Compound & Case & Method & Remark & Result \\
\hline
sinoite (N2OSi2) & P_{N} defect, atoms exchanged with reservoirs of the pure elements & HSE06 & not checked against measurements & energy of defect formation with the Fermi level at the gap centre 4.09 eV; most stable charge state with the Fermi level at midgap 0.00 e; charge-state +1 formation energy (E_F at the VB maximum) 3.29 eV; charge-state 0 formation energy (E_F at the VB maximum) 4.09 eV; charge-state -2 formation energy (E_F at the VB maximum) 15.53 eV \\
H interstitial defect in amorphous InGaZnO4, cooling rate = 270 K/ps & sample #5, 168 atoms & HSE06 + transition-state theory with r2SCAN prefactors & a learned potential made the glass; the activation energy is too high, to judge by measurements; the highest saddle's energy is only estimated & log₁₀ D_q (cm² s⁻¹), q = +1, at 100 °C -14.9; log₁₀ D_q (cm² s⁻¹), q = +1, at 200 °C -12.1; log₁₀ D_q (cm² s⁻¹), q = +1, at 300 °C -10.3; log₁₀ D_q (cm² s⁻¹), q = +1, at 400 °C -9.0 \\
gaseous Ga(NH2)3 & name: triamidogallium & binary-encounter-Bethe (BEB) theory on Hartree-Fock orbitals with an ωB97M-V threshold & not checked against measurements & rate coefficient for ionization by electron impact (Maxwell–Boltzmann distribution, k_BT_e = 2 eV) 3e-16 m³/s; rate coefficient for ionization by electron impact (Maxwell–Boltzmann distribution, k_BT_e = 3 eV) 2.2e-15 m³/s; rate coefficient for ionization by electron impact (Maxwell–Boltzmann distribution, k_BT_e = 5 eV) 1.4e-14 m³/s; rate coefficient for ionization by electron impact (Maxwell–Boltzmann distribution, k_BT_e = 10 eV) 7e-14 m³/s \\
a-HfO2 with a surface OH coverage of 6.7 per nm² & reaction Hf(NEtMe)4 → HfC12H32N4(H)* (in which the surface's O-H bond parts, with what it took from the surface in brackets; Hf(NEtMe)4 = tetrakis(ethylmethylamido)hafnium) at a full inhibitor layer of bis(dimethylamino)dimethylsilane (bound by SiMe2(NMe2)2 + H* → SiC4H12N* + C2H7N; 1.7 per nm²), less one molecule per cell,, 1.19 nm² supercell, gas pressure 10 Pa & transition-state theory on optB88-vdW//r2SCAN+rVV10 & not checked against measurements; crowded by its periodic images; one patch of a glass that a learned potential made; with estimated vibrations & log10(k/s⁻¹) from the adsorbed state at 250 °C 9.4 \\